Formula  Space group  Theory  Calculated density [g/cm^3]  Cohesive energy [eV/atom]
Sr2TeO5  Pnnm  r2SCAN  4.57  4.66